{"formula": "WRu2Si", "sg": "P4/mmm", "xc": "rSCAN", "remark": "doubtful: it includes the strain energy of another functional's geometry", "E_f [eV per atom]": -0.35}
{"formula": "LaAlSi", "sg": "I41md", "xc": "r2SCAN+SOC", "E_f [eV per atom]": -0.75}
{"formula": "MgIn2", "sg": "P-62m", "xc": "DFT (LDA)", "E_f [eV per atom]": -0.05}
{"formula": "Sr3N2", "sg": "C2/m", "xc": "DFT-PBEsol", "E_f [eV per atom]": -0.57, "measured": "Sr3N2 (phase not stated): formation enthalpy -382 kJ/mol"}
{"formula": "Ti3C", "sg": "R-3c", "xc": "vdW-DF2", "E_f [eV per atom]": -0.43}
{"formula": "Ag2Pt5", "sg": "I4/mmm", "xc": "DFT-PBEsol", "E_f [eV per atom]": 0.00}
{"formula": "α-NiS", "sg": "P63/mmc", "xc": "RPA@r2SCAN", "remark": "doubtful: it includes the strain energy of another functional's geometry", "E_f [eV per atom]": -0.36, "measured": "formation enthalpy -92.8 kJ/mol, or -0.481 eV/atom (NiAs type, 298 K)"}
{"formula": "Na2CaO2", "sg": "P-3m1", "xc": "WC", "E_f [eV per atom]": -1.89}
{"formula": "Lu2Al2GaN5", "sg": "R-3m", "xc": "optB88-vdW", "E_f [eV per atom]": -1.32}
{"formula": "Ta3Mn2", "sg": "R-3m", "xc": "hybrid DFT (HSE06)", "E_f [eV per atom]": 0.49}
{"formula": "CsKS", "sg": "P42/mmc", "xc": "DFT-PBEsol", "E_f [eV per atom]": -1.03}
{"formula": "PtTi2S3Se3", "sg": "P3m1", "xc": "SCAN+rVV10", "E_f [eV per atom]": -1.12}
{"formula": "Ga4AlN5", "sg": "I-4", "xc": "hybrid DFT (HSE06)", "E_f [eV per atom]": -0.74}
{"formula": "Cd2HgZnS4", "sg": "Cm", "xc": "PET-OMat-S (machine-learned potential)", "E_f [eV per atom]": -0.54}
{"formula": "LaCuC2", "sg": "Cmcm", "xc": "DFT (r2SCAN)", "E_f [eV per atom]": -0.07}
{"formula": "Ti4VMo3C4", "sg": "R3m", "xc": "vdW-DF-cx", "remark": "doubtful: it includes the strain energy of another functional's geometry", "E_f [eV per atom]": -0.46}